w-BN in P63mc, +2% biaxial strain in the (11-20) plane by PET-OMat-S (machine-learned potential) -> ΔE vs. the undeformed cell 13.91 meV/atom, mean in-plane normal stress in the tension-positive convention 18.01 GPa
BiSbS2I2 in Pmn21, +0.5% uniaxial strain along [100] by SevenNet-0+D3(BJ) (machine-learned potential) -> ΔE vs. the undeformed cell 0.088 meV/atom, longitudinal stress in uniaxial tension (+) or compression (−) 0.194 GPa
Zn2Ca in P6/mmm, biaxially strained by -1% in the (0001) plane by MACE-MPA-0 (machine-learned potential) -> ΔE vs. the undeformed cell 1.191 meV/atom, mean in-plane normal stress in the tension-positive convention -0.866 GPa
Al3PAsSb in Cm, biaxially strained by +3% in the (001) plane by SevenNet-l3i5 (machine-learned potential) -> ΔE vs. the undeformed cell 13.37 meV/atom, mean in-plane normal stress in the tension-positive convention 2.836 GPa
MgZn3O4 in I-42m, +1.5% biaxial strain in the (100) plane, other dimensions held by PBE -> ΔE vs. the undeformed cell 4.098 meV/atom, mean in-plane normal stress in the tension-positive convention 3.721 GPa
Ga2TeSe in P3m1, biaxially strained by +0.8% in the (0001) plane by MACE-MPA-0+D3(BJ) (machine-learned potential) -> ΔE vs. the undeformed cell 0.885 meV/atom, mean in-plane normal stress in the tension-positive convention 0.651 GPa
wurtzite AlSb, under biaxial strain of +1% in the (11-20) plane, other dimensions fixed by PBEsol -> ΔE vs. the undeformed cell 2.246 meV/atom, mean in-plane normal stress in the tension-positive convention 1.246 GPa
CaLi4B2O6 in Pnnm, biaxially strained by -1.5% in the (100) plane by PBE -> ΔE vs. the undeformed cell 1.972 meV/atom, mean in-plane normal stress in the tension-positive convention -1.742 GPa